Compound	System	Theory	Remark	Gibbs energy barrier at 80 °C (largest rise from the reactants or any minimum reached first) [kJ/mol]	Log10 of the Eyring rate per bond in s⁻¹ (80 °C, 1 mol/L of etchant)
nucleophilic cleavage by F⁻ of the Si–N bond in the Si(NH₂)₂F-NH₂ cluster model of Si3N4 in aqueous media	extra explicit waters: 3, etchant: 1 M, mechanism: associative	ωB97M-V/SMD//B3LYP-D4	this method missed its lab check; the change with temperature is unreliable; ωB97M-V's Si-N barriers are far below those from measured etch rates	87.5	-0.1
rupture of the Hf–N bond of Hf(OH)₃-NH₂ (a molecular model of the oxidised surface of hafnium nitride) by the HF₂⁻ anion in water	3 extra explicit H2O, [etchant] = 1 M, incoming ligand coordinates to the metal first	ωB97M-V/SMD//B3LYP-D4	this method missed its lab check; the change with temperature is unreliable; the metal has fewer neighbors than in many solids, so may react far more easily than its film; the metal may hold too few waters; ωB97M-V's barriers on metals are below measured ones	53.7	4.9